Computed values

SrSn2Te3 (Pmc21), (110) surface, 12.1 Å film; HSE06; computed E<sub>gap</sub>: 1.5 eV
Fe2CoAl (F-43m), (110) surface, 4.0 Å film; PBEsol+DMFT; computed E<sub>gap</sub>: 0.0 eV
Ni-Ag-Cu compound NiAgCu<sub>2</sub> (R-3m); PBEsol; computed E<sub>gap</sub>: 0.0 eV
Co-Ni compound Co<sub>4</sub>Ni<sub>5</sub> (I4/mmm), (100) surface, d<sub>slab</sub> = 3.7 Å; HSE06; computed E<sub>gap</sub>: 0.0 eV
Pb5SnTe6 (C2/m); PBEsol; computed E<sub>gap</sub>: 0.4 eV
CeCoGeH(101) (P4/nmm), d<sub>slab</sub> = 10.4 Å; HSE06 (remark: doubtful: the gap is so narrow that the bands may be crossed or inverted); computed E<sub>gap</sub>: 0.1 eV
Ca-Hg-Sn compound CaHgSn, (10-10)-cut slab, around 8 angstroms thick, outermost mercury swapped out for gold; HISS+SOC; computed E<sub>gap</sub>: 0.0 eV
InGaSe2 (C2/m); PBEsol+D3; computed E<sub>gap</sub>: 0.6 eV
Bi<sub>2</sub>ScAlO<sub>6</sub> (bismuth scandium aluminum oxide) (R3); HSE03; computed E<sub>gap</sub>: 3.9 eV
Ba-Sr compound Ba<sub>3</sub>Sr (C2/m); vdW-DF; computed E<sub>gap</sub>: 0.0 eV
Hf<sub>2</sub>ZrS<sub>2</sub>Se<sub>4</sub> (C2/m); vdW-DF3-opt2; computed E<sub>gap</sub>: 0.5 eV
BaSr2Ag3O6 (C2/m); LAK; computed E<sub>gap</sub>: 0.0 eV
titanium trialuminide, (111)-cut slab, around 11 angstroms thick, outermost aluminum swapped out for iridium; HSE06; computed E<sub>gap</sub>: 0.0 eV
Pd<sub>4</sub>P (palladium phosphide) (I4<sub>1</sub>/a), (110) surface, d<sub>slab</sub> = 3.6 Å; HSE06; computed E<sub>gap</sub>: 0.0 eV
RaZnPF (P4/nmm); HSE06; computed E<sub>gap</sub>: 1.1 eV
CsRb<sub>3</sub>Te<sub>2</sub>Cl<sub>8</sub>Br<sub>4</sub> (P-4m2); r2SCAN; computed E<sub>gap</sub>: 2.4 eV
RbSnCl<sub>2</sub>I(110) (P-1), d<sub>slab</sub> = 4.6 Å; HSE06; computed E<sub>gap</sub>: 4.6 eV
Be<sub>3</sub>HgMg<sub>2</sub>Te<sub>6</sub> (beryllium mercury magnesium telluride) (Cm); HSEsol; computed E<sub>gap</sub>: 1.7 eV
Zr<sub>4</sub>GeSi(101) (P4/mcc), d<sub>slab</sub> = 6.2 Å; HSE06; computed E<sub>gap</sub>: 0.0 eV
P<sub>2</sub>Te<sub>3</sub> (C2/m); PBEsol+D3(BJ); computed E<sub>gap</sub>: 0.0 eV
Hf-Pd-Cu-Ga compound HfPdCuGa (F-43m), (110) surface, d<sub>slab</sub> = 6.6 Å; HSE06; computed E<sub>gap</sub>: 0.0 eV
TaMoRuCo5 (Amm2); HSE06; computed E<sub>gap</sub>: 0.0 eV
HgZn<sub>4</sub>STe<sub>4</sub> (R3m); HSE06; computed E<sub>gap</sub>: 0.7 eV
MgLuNO (P4/mmm); HSE06; computed E<sub>gap</sub>: 2.1 eV